First-principles data

Calculations on Co8Ga7Ni (space group Fd-3m) (far pair) with MS-B86bl yield a density of states within about 0.4 eV of the Fermi level of 0.530 states/eV per atom, a spin polarisation near the Fermi level of 16.92 %, a net spin moment of the cell of 6.022 μB and a largest spin moment on one atom of 0.759 μB. With BEEF-vdW, we obtain for TaMoSi (space group Pnma) a density of states within about 0.4 eV of the Fermi level of 0.668 states/eV per atom. Calculations on a substitutional yttrium atom (YIr) in fcc Ir (1 in 27) with DFT (r2SCAN) yield a density of states within about 0.4 eV of the Fermi level of 0.917 states/eV per atom. Calculations on a neutral silicon vacancy (VSi) (6-fold site) in Co6ZrSi4 (space group P-6m2) (33-atom cell) with r2SCAN+rVV10 (remark: doubtful) yield a density of states within about 0.4 eV of the Fermi level of 0.537 states/eV per atom, a spin polarisation near the Fermi level of -10.59 %, a net spin moment of the cell of 5.152 μB and a largest spin moment on one atom of 1.445 μB.